DFT results

Calculations on ordered Cs1.5Rb0.5PdH4 (P-4) with HSE06 (remark: doubtful: it includes the strain energy of another functional's geometry) yield a mixing energy relative to Cs2PdH4 and Rb2PdH4 in the P42/mnm structure of 1.948 meV per atom.